We ran DFT-PBE on Ag2CuSn (Pmn21) (+2.25% shear strain between [001] and [100]) and found that its density of states within about 0.2 eV of the Fermi level is 0.274 states/eV per atom, its energy relative to the unstrained cell is 0.900 meV/atom and its shear stress is 0.732 GPa. When NiAuSi4 (P4/mmm) (at 3 GPa) is calculated with DFT-r2SCAN (remark: doubtful), the density of states within about 0.2 eV of the Fermi level is 0.343 states/eV per atom.